First-principles data

With DD-r2SCANH, we obtain for Ag2CO3 [P2_1/m] (+1.5% axial strain along [100] at fixed cross-section) a theoretical band gap E_g of 2.57 eV. Experimentally, unstrained Ag2CO3 (monoclinic, P21/m) has a band gap of 2.5 eV.
Calculations on Au5Ag5Pt2 [Pmmm] (+1% axial strain in the [010] direction) with EAM (force field) yield a V/N of 16.4 Å³/atom.
Calculations on SnLa4Se3 [I4/mmm] with HSE06 (remark: doubtful: it includes the strain energy of another functional's geometry) yield an E_form of -1.92 eV/atom.
Calculations on ordered CsHgBrI1.5Cl0.5 [Pm] (-1.6% axial strain in the [001] direction) with GW (G0W0@HSE06) yield a theoretical band gap E_g of 4.28 eV.
Calculations on AuRhCr [P4/nmm] with PBEsol (remark: not the ground state; doubtful) yield a V/N of 14.0 Å³/atom.
With WC, we obtain for Mo7Mn [P4/mmm] a net spin moment of 0.15 μ_B/atom.
Calculations on Al2Rh2Y [I4/mmm] (lattice fixed to that of YCo2Al2) with r2SCAN yield a C33 of 278.1 GPa, a C44 of 42.71 GPa, a VRH Poisson's ratio of 0.426, a polycrystalline longitudinal elastic wave velocity v_l of 5.874 km/s, an isotropic aggregate V_S of 2.104 km/s and an elastic Debye temperature θ_D of 283.5 K.
With vdW-DF-cx, we obtain for TaSe5 [Cmcm] (external pressure of 3 GPa) an electronic density of states near the Fermi level (within about 0.4 eV) of 0.359 states/eV per atom.
Calculations on SeO2 [Pmc2_1] (+1.5% isotropic strain within the (100) plane) with optB88-vdW yield a theoretical band gap E_g of 3.79 eV.
With PET-OMat-S (machine-learned potential), we obtain for L12 Pt3Co (+1% axial strain along [001] at fixed cross-section) a strain energy of 1.271 meV atom⁻¹ and an axial stress under uniaxial loading (tensile positive) of 2.777 GPa.
With PBEsol, we obtain for SnZnO2 [Pmmn] a conduction-band effective mass of 0.13 m0.
Calculations on C14N2H6SeS [P1] with r2SCAN+D3(BJ) yield a unit-cell parameter a of 3.836 Å, a unit-cell parameter b of 5.881 Å, a length of lattice vector c of 12.29 Å, a calculated density of 1.908 g cm⁻³ and a nearest-neighbor distance averaged over all atoms of 1.254 Å.
With rev-vdW-DF2, we obtain for SnGeTe3 [P-31m] (-3% biaxial strain in the (0001) plane) a V/N of 30.7 Å³/atom.
Calculations on Sn3InNi2 [P-4m2] with AM05 (remark: doubtful: it includes the strain energy of another functional's geometry) yield an energy difference ΔE with respect to the Pn-3m ordered configuration of 1.599 meV atom⁻¹.
With PBEsol, we obtain for Ga2Cu2YBa [P-3m1] (+1.2% axial strain in the [1-100] direction) an electronic density of states near the Fermi level (within about 0.2 eV) of 0.705 states/eV per atom, a strain energy of 0.573 meV atom⁻¹ and an axial stress under uniaxial loading (tensile positive) of 0.833 GPa.
Calculations on PdCo3Pt [Imm2] with HISS yield a net spin moment of 1.36 μ_B/atom.